a 5-layer stack of WS2 in AbA CaC BcB AbA BaB stacking (stacking order: bottom → top, anions: uppercase) was studied in rev-vdW-DF2 (remark: not checked against measurements), where its mean electrostatic potential at layer 2's atoms minus layer 1's (from the bottom) equals 68.8 mV, its mean electrostatic potential at layer 3's atoms minus layer 2's (from the bottom) equals 61.2 mV, its mean electrostatic potential at layer 4's atoms minus layer 3's (from the bottom) equals 60.5 mV and its mean electrostatic potential at layer 5's atoms minus layer 4's (from the bottom) equals -8.3 mV.
Within HSE06 on r2SCAN+rVV10 geometries, a stack of 3 WSe2 monolayers arranged AbA, BcB, CaC from bottom to top (stacking order: bottom → top, anions: uppercase) (remark: not checked against measurements) is found to have a mean electrostatic potential at layer 2's atoms minus layer 1's (from the bottom) of -36.8 mV and a mean electrostatic potential at layer 3's atoms minus layer 2's (from the bottom) of -51.0 mV.
a 3-layer stack of BN in Ab Ba Ab stacking (stacking order: bottom → top, anions: uppercase) was studied in rev-vdW-DF2 (remark: not checked against measurements), where its mean electrostatic potential at layer 2's atoms minus layer 1's (from the bottom) equals 26.9 mV and its mean electrostatic potential at layer 3's atoms minus layer 2's (from the bottom) equals -26.9 mV.
Within optB86b-vdW, a 3-layer stack of H-MoTe2 in AbA BcB AbA stacking (sites lettered from the bottom, anions in capitals) (remark: not checked against measurements) is found to have a mean electrostatic potential at layer 2's atoms minus layer 1's (from the bottom) of -42.3 mV and a mean electrostatic potential at layer 3's atoms minus layer 2's (from the bottom) of 42.3 mV.